{"formula": "cubic gallium phosphide", "case": "N_P-Cd_Ga, charge -1, C3v symmetry, local vibrational mode: the 2nd highest of 2", "xc": "DFT (r2SCAN)", "fractional contribution of the defect's nitrogen atom to the kinetic energy of the mode": 0.83, "angle between ⟨111⟩ and the displacement of the defect N atom [deg]": 0}
{"formula": "alpha-gallium nitride", "case": "Nᵢ-Mn_Ga, charge -1, Cs symmetry, local vibrational mode: the highest of 3, mainly a stretch of N-N", "xc": "DFT (r2SCAN)", "fractional contribution to the kinetic energy of the mode from one nitrogen atom located 1.43 Å from the defect nitrogen": 0.49, "fractional contribution of the defect's nitrogen atom to the kinetic energy of the mode": 0.48, "vibration angle of the defect's N atom with respect to the c-axis [deg]": 84}
{"formula": "zinc-blende ZnS", "sg": "F-43m", "case": "P_S defect, charge +3, C1 symmetry, local vibrational mode: the 4th highest of 4 found about its light atoms, mostly of atoms other than the defect's P, in a phonon gap", "xc": "DFT (r2SCAN)", "remark": "the defect has a further local mode, which wasn't calculated; the cell may be too small", "modal KE fraction (S neighbour, 2.19 Å from defect P)": 0.43, "modal KE fraction (S neighbour, 2.17 Å from defect P)": 0.31, "squared amplitude of the normalized mass-weighted eigenvector on a nearby Zn atom (larger value of 2 such atoms)": 0.10, "mode kinetic energy fraction on the smaller contributor of 2 nearby Zn atoms": 0.02}
{"formula": "4H-silicon carbide", "case": "V_C-Si_C, 4H polytype, charge +1, C1 symmetry, local vibrational mode: the 2nd highest of 2, in a phonon gap", "xc": "DFT (r2SCAN)", "fractional contribution of the defect's silicon atom to the kinetic energy of the mode": 0.44, "proportion of the vibrational mode's kinetic energy localised on the silicon neighbour with the greater share among the 2 at 2.16 Å from the defect's silicon": 0.21, "fraction of the mode's kinetic energy on one Si atom 2.20 Å from the defect Si atom": 0.12, "fraction of the mode's kinetic energy on a Si atom 2.16 Å from the defect Si (smaller fraction of 2 such atoms)": 0.10, "vibration angle of the defect's Si atom with respect to the c-axis [deg]": 67}
{"formula": "2H-molybdenum disulfide", "sg": "P6₃/mmc", "case": "N_S-N_S, 2H polytype, at the measured lattice, charge 0, D3h symmetry, local vibrational mode: the 4th highest of 4, mostly of atoms other than the defect's N and N, in a phonon gap", "xc": "DFT (r2SCAN)", "remark": "the structure may be metastable in r2SCAN", "maximum kinetic energy distribution (KED) fraction among the 3 molybdenum atoms 2.03 Å from the defect's nitrogen": 0.22, "mode KE fraction on one Mo at 2.03 Å from defect N (2nd highest of 3 values)": 0.22, "fraction of the mode's kinetic energy on a Mo atom 2.03 Å from the defect's N atom (3rd largest fraction among 3 such atoms)": 0.20}
{"formula": "wurtzite aluminum nitride", "sg": "P6₃mc", "case": "Si_Al-B_Al, charge +1, C1 symmetry, local vibrational mode: the 2nd highest of 4", "xc": "DFT (r2SCAN)", "remark": "may lie within the host's longitudinal optical band", "fractional contribution of the defect's boron atom to the kinetic energy of the mode": 0.51, "modal KE fraction (N neighbour, 1.55 Å from defect B)": 0.10, "kinetic energy distribution (KED) fraction for the more strongly contributing of 2 N atoms located 1.56 Å from the defect B": 0.08, "KE(N)/KE(mode) for N at 1.56 Å from defect B (lower ratio of 2 such atoms)": 0.04, "vibration angle of the defect's B atom with respect to the c-axis [deg]": 27}
{"formula": "rhombohedral lanthanum aluminate", "sg": "R-3c", "case": "Hᵢ defect, charge -1, Ci symmetry, local vibrational mode: the highest of 3", "xc": "DFT (r2SCAN)", "fractional contribution of the defect's hydrogen atom to the kinetic energy of the mode": 0.99, "vibration angle of the defect's H atom with respect to the c-axis [deg]": 55}
{"formula": "wurtzite zinc oxide", "sg": "P6₃mc", "case": "Li_Zn defect, charge -1, C3v symmetry, local vibrational mode: the highest of 2, 2-fold degenerate, in a phonon gap", "xc": "DFT (r2SCAN)", "fractional contribution of a nearby zinc atom to the kinetic energy of the mode (3rd highest of 3 such contributions)": 0.03}
{"formula": "cubic Y2O3", "sg": "Ia-3", "case": "Ca on Y's site next to Si on Y's site, charge 0, C1 symmetry, local vibrational mode: the highest of 4, mainly a stretch of O-Si", "xc": "DFT (r2SCAN)", "fractional contribution of the defect's silicon atom to the kinetic energy of the mode": 0.48, "modal KE fraction (O neighbour, 1.67 Å from defect Si)": 0.37, "kinetic energy distribution (KED) fraction for the more strongly contributing of 2 O atoms located 1.69 Å from the defect Si": 0.06, "KE(O)/KE(mode) for O at 1.69 Å from defect Si (lower ratio of 2 such atoms)": 0.04, "angle between ⟨111⟩ and the displacement of the defect Si atom [deg]": 14}
{"formula": "zinc-blende SiGe", "sg": "F-43m", "case": "interstitial O next to interstitial O, an ordered alloy, charge 0, Cs symmetry, local vibrational mode: the 7th highest of 7, in a phonon gap", "xc": "DFT (r2SCAN)", "KE(O)/KE(mode) for one of the defect's two O atoms": 0.29, "mode KE fraction on one Si (1.61 Å from defect O)": 0.23, "squared amplitude of the normalized mass-weighted eigenvector on a nearby Ge atom (larger value of 2 such atoms)": 0.14, "mode kinetic energy fraction on the smaller contributor of 2 nearby Ge atoms": 0.14, "fractional contribution to the mode's kinetic energy from the defect's other oxygen atom": 0.05, "mode KE fraction on one Ge (1.81 Å from defect O)": 0.02}
{"formula": "zinc-blende AlAs", "sg": "F-43m", "case": "O on As's site next to O on As's site, charge +2, C2v symmetry, local vibrational mode: the 9th highest of 10 found about its light atoms, in a phonon gap", "xc": "DFT (r2SCAN)", "remark": "further local modes may be missing", "fractional contribution to the mode's kinetic energy from the 3rd largest contributor of 4 aluminum atoms 1.94 Å from the defect's oxygen": 0.03, "mode kinetic energy fraction on the 4th largest contributor of the 4 Al neighbours 1.94 Å from the defect's O": 0.03}
{"formula": "m-zirconia", "case": "Si_Zr-C_O, charge +3, at a 3-fold site of O, C1 symmetry, local vibrational mode: the 2nd highest of 3, mainly a stretch of O-C", "xc": "DFT (r2SCAN)", "fractional contribution of the defect's carbon atom to the kinetic energy of the mode": 0.67, "modal KE fraction (O neighbour, 1.38 Å from defect C)": 0.25, "modal KE fraction (O neighbour, 1.33 Å from defect C)": 0.04, "fractional contribution of the defect's silicon atom to the kinetic energy of the mode": 0.02}